Calculated properties

wurtzite Al0.67Sc0.33N with Ga on 16.7% of the cation sites, (0001) film at -1% biaxial strain, one quasi-random Al24Sc16Ga8N48 cell, uniform polarization reversal through the layered hexagonal structure / r²SCAN+rVV10 / half the switched polarization along c 118.9 μC/cm2 / mean anion displacement between the two polarization states, relative to the cations 1.155 Å / Z* of an anion averaged over its travel -2.98 e
zinc blende Si0.5Ge0.5, vacancy–hydrogen complex (Va_Si–H_i), chemically ordered alloy, most stable configuration at every charge state / DD-r²SCAN (remark: the spin is unsure; not checked against measurements) / lowest principal value of the force dipole tensor at defect charge q = -1, Fermi level at the top of the valence band (positive when it dilates the crystal) -5.6 eV / intermediate principal value of the force dipole tensor (elastic dipole, positive for dilation of the crystal) in the -1 charge state, EF at the valence band top -5.6 eV / highest principal component of the elastic dipole tensor, P_max (charge state -1, Fermi level at the valence band maximum, positive for expansion of the host) 1.6 eV
HfF4 in the amorphous phase, reaction HfBr3* + F* + HBr(g) → HfBr4* + HF(g) at a top Hf atom (originally bonded to 6 F), 1.39 nm² surface cell / rev-vdW-DF2//r²SCAN+rVV10 (remark: not checked against measurements; a state may be metastable; one site of one small amorphous model) / reaction energy of the ligand's uptake 0.83 eV
β-Si3N4(0001) with 6.0 NH2 and 6.0 NH per nm², band of the N-H stretch of weakly hydrogen-bonded NH bonded to two Si (one mode per cell) at the reacting site after the step N-MoF5* + NH3 → N-MoF4(NH2)* + HF (earlier: MoF6 binds at N-H and loses F as HF; one surface proton had also moved), 1.5 nm² cell / r²SCAN+rVV10 (remark: such values missed their lab check in r2SCAN+rVV10; the product may have lower forms; rough for a hydrogen-bonded group) / anharmonic wavenumber estimated from a Morse potential 3289 cm⁻¹